{"compound": "InF3 (01-12)", "system": "reaction InCl2* + F* + HCl(g) → InCl3* + HF(g) at a top In atom (originally bonded to 6 F), A = 1.17 nm² per surface cell", "method": "ωB97M-V//r2SCAN+rVV10", "remark": "not checked against measurements; a state may be metastable", "reaction energy of the ligand's uptake [eV]": 0.05}
{"compound": "zinc-blende SiC", "system": "Pb substituting for Si, charge state q = 0", "method": "HSE06", "remark": "from a small supercell, whose images affect the defect strongly", "Pb self-force constant (same in all directions) [eV/Å²]": 24.3}
{"compound": "one Li atom on free-standing monolayer 1T-HfS2 with two S vacancies, one in each face and as close as they can be", "method": "HSE06+rVV10 on r2SCAN+rVV10 geometries", "remark": "the same calculation in r2SCAN+rVV10 missed its lab check", "E_TS (through-sheet penetration, free atom = 0) [eV]": -0.58, "transition-state energy for passing through the sheet, relative to an adatom on the pristine sheet [eV]": 2.17}
{"compound": "amorphous InGaZnO4", "system": "O atom (bonded to 2 In, 1 Ga and 1 Zn; 3.39 Å from the defect) at interstitial H (charge -1; as a hydroxyl; nearest metals Zn at 2.6 Å, Ga at 2.7 Å, In at 2.7 Å, Zn at 2.8 Å and Ga at 2.8 Å)", "method": "LAK on r2SCAN geometries", "remark": "such values missed their lab check; a learned potential made the glass; metals trap two of the electrons, and in HSE06 such forms are almost never as stable as charge +1", "¹⁷O QCC (C_Q) [MHz]": -2.57}
{"compound": "oxygen vacancy (V_O) in amorphous indium zinc oxide with In:Zn = 1:1", "system": "over 26 sampled electron-trap-capable sites, E_C − E_F = 0 eV", "method": "r2SCAN", "remark": "a learned potential made the glass; not checked against measurements", "site fraction with stable q = +2 [%]": 92, "site fraction with stable q = 0 [%]": 8}
{"compound": "SiH3SiHSiH3 adsorbed on Si-terminated C54-TiSi2(111) precovered with 17.6 Ti per nm²", "system": "1.36 nm² cell", "method": "optB88-vdW//rev-vdW-DF2", "remark": "the same calculation in rev-vdW-DF2 missed its lab check on clean surfaces; an adsorbed state may be short-lived", "ΔE_form (ref. SiH4(g) and H2(g)) [eV]": -2.60, "coverage-induced change in adsorption energy from the clean surface (positive if weaker) [eV]": -1.90}
{"compound": "gas-phase reaction PtCl2(tmeda) → PtCl2 + tmeda", "system": "tmeda: tetramethylethylenediamine", "method": "a collision-limit estimate on PBE0-D3(BJ)", "remark": "not checked against measurements; spin-orbit coupling is treated only roughly", "common logarithm of an upper bound on the high-pressure-limit rate constant in s⁻¹ at 200 °C": -12.9, "common logarithm of an upper bound on the high-pressure-limit rate constant in s⁻¹ at 300 °C": -7.3, "common logarithm of an upper bound on the high-pressure-limit rate constant in s⁻¹ at 400 °C": -3.3}
{"compound": "a-GaZnO (Ga:Zn = 1:2)", "system": "Ga atom (bonded to 4 O; 3.67 Å from the defect) (the lower in shift of 2 such) at an O vacancy holding one H (charge -1; as H on metal; the missing O was bonded to 2 Ga and 2 Zn; nearest metals Ga at 1.8 Å, Zn at 2.6 Å, Zn at 2.8 Å, Zn at 3.3 Å and Zn at 3.4 Å)", "method": "r2SCAN", "remark": "not checked against measurements; a learned potential made the glass; metals trap two of the electrons, and in HSE06 such forms are almost never as stable as charge +1; includes a lasting rearrangement of the glass; without the cell's charged background, about 0.2 eV higher per unit of positive charge; with the core hole its sign may differ", "Ga 1s binding energy shift without final-state effects, relative to the Ga average in the defect-free film [eV]": -0.10, "defect-induced initial-state shift in the Ga 1s binding energy of the same atom [eV]": -0.16}
{"compound": "H-transfer step from adsorbed CH2C(O)CHC(CH2)O to the Rh(111) surface, CH2C(O)CHC(CH2)O* → CH2C(O)CHC(CH)O* + H*", "method": "optB88-vdW//rev-vdW-DF2", "remark": "the same calculation in rev-vdW-DF2 missed its lab check", "reaction barrier measured from the adsorbed reactant [eV]": 1.20}
{"compound": "wurtzite ZnO doped with 50% Mg on the cation sites, with the dopants aligned in continuous columns along the c axis", "system": "Zn24Mg24O48 cell at zero stress, uniform ferroelectric switching through the h-BN-like structure", "method": "r2SCAN", "remark": "the same calculation in r2SCAN+rVV10 missed its lab check; real films switch at far lower fields", "E_c,int from the path's maximum slope, forward direction [MV/cm]": 11.6, "homogeneous-switching coercive field from the path's steepest slope, backward [MV/cm]": 11.7}
{"compound": "gas-phase dissociative ionization e⁻ + GeH3(NEt2) → GeH3 + NEt2⁺ (rearranged) + 2 e⁻", "method": "PBE0-D3(BJ)//ωB97X-D3(BJ)", "remark": "not checked against measurements", "thermochemical reaction threshold ΔE(0 K) [eV]": 7.97}
{"compound": "amorphous SiO2 surface bearing 4.1 OH groups per nm²", "system": "reaction O-H* + HfCp(NMe2)3 → O-Hf(C5H5)(NMe2)2* + HNMe2 (HfCp(NMe2)3 = (cyclopentadienyl)tris(dimethylamido)hafnium) at a full inhibitor layer of HCOOH (bound by HCOOH + OH* → CHO2* + H2O; 4.1 per nm²), less one molecule per cell,, 1.45 nm² slab cell, gas phase at 10 Pa", "method": "transition-state theory on rev-vdW-DF2//r2SCAN+rVV10", "remark": "not checked against measurements; from a constrained structure, not a true saddle; one patch of a glass that a learned potential made; other bonds change too; the slab has a lower form; with estimated vibrations", "common logarithm of the net per-site reaction rate in s⁻¹ at 150 °C, competition from other reactions ignored": 4.1, "common logarithm of the net per-site reaction rate in s⁻¹ at 250 °C, competition from other reactions ignored": 4.1, "common logarithm of the net per-site reaction rate in s⁻¹ at 350 °C, competition from other reactions ignored": 3.7}
{"compound": "gas-phase reaction CH3C(O)OH + cyclo[OSiH2OSiH2] → CH3C(O)OSiH2OSiH2OH", "system": "second reactant: a molecular model of a siloxane ring of two Si; surface modeled: silica", "method": "PW6B95-D3(BJ)//ωB97X-D3(BJ)", "remark": "not checked against measurements", "enthalpy change of the reaction at 298 K [kJ/mol]": -127.7}
{"compound": "oxygen interstitial close to the amorphous HfO2/amorphous InGaZn4O7 interface", "system": "2.8 Å into the amorphous InGaZn4O7 from interface 1, bonded to 1 In + 1 O + 1 Zn at charge +1, bonded to 1 Ga + 3 Zn at charge -2", "method": "HISS", "remark": "one site in one model; the defect moves or rebonds away from this site; its depth differs with its charge; the same calculation in HSE06 missed its lab check", "effective correlation energy U for defect charge q = 0 [eV]": 1.49, "effective correlation energy U for defect charge q = -1 [eV]": -0.48}
{"compound": "gas-phase reaction TaH5 + HF → TaH4F + H2", "method": "transition-state theory on PBE0-D3(BJ)", "remark": "not checked against measurements; the reactants first form a complex; the barrier from the reactants' complex may be much higher", "log10 of the pseudo-first-order rate constant in s⁻¹ at 100 Pa of co-reactant and 400 °C": 6.4}
{"compound": "monatomic hydrogen adsorbed on the (110) facet of NiAl terminated by both Al and Ni after uptake of 7.5 chlorine adatoms per square nanometer", "system": "lateral cell area: 0.94 nm²", "method": "rev-vdW-DF2", "remark": "this method missed its lab check on clean surfaces", "ΔE_form, H2(g) reference [eV]": -0.33, "coverage-induced change in adsorption energy from the clean surface (positive if weaker) [eV]": -0.02}